La6As2SbBi3 (C2/m) / rMGGAC / calculated electronic band gap: 0.00 eV